First-principles data

When Hf3Se2 (P63/mmc) is calculated with r2SCAN+rVV10, the E_f is -1.12 eV/atom.

When the (010) surface of Rh3B (Cmcm) is calculated with r²SCAN, the WF is 4.93 eV.

We ran r²SCAN on CaMgZn (Amm2) and found that its density is 3.04 g/cm3, its E_compound − E_competing phases is 41 meV/atom, its E_coh is 1.94 eV/atom and its D(E_F) is 0.55 per eV per atom.

When LaIn4 (Cmmm) is calculated with r²SCAN, the calculated E_gap is 0.00 eV.

We ran the study of a defect (r2SCAN, against HSE06's band edges) on F in an interstitial position in Sc₄Hf₃O₁₂ (#2) and found that its defect formation energy at mid-gap under the most favorable growth conditions is 0.32 eV and its fluorine interstitial defect formation energy relative to the pure element, with the Fermi level at midgap is -2.82 eV.

When a (001)-oriented surface of LaOs₂Si₂ (#139) is calculated with PET-MAD, on structures that it relaxed and DFT didn't (remark: on (001), O next to La, H to La and Si), the MLIP activation barrier E_a for dissociation of adsorbed H₂O at MLIP-optimized geometries is 0.29 eV, the transition-state energy for H₂O dissociation (MLIP energies and geometries) is -0.45 eV and the H₂O dissociation final-state energy E_FS (adjacent fragments, ML potential energies and geometries) is -1.75 eV.

We ran r²SCAN on Cs₂Mg₃SnP₄ (#72) and found that its density is 3.40 g/cm3, its E_compound − E_competing phases is -25 meV/atom and its E_coh is 3.04 eV/atom.

We ran HSE06 on Si5O(PO4)6 (R-3) and found that its calculated E_gap is 7.84 eV.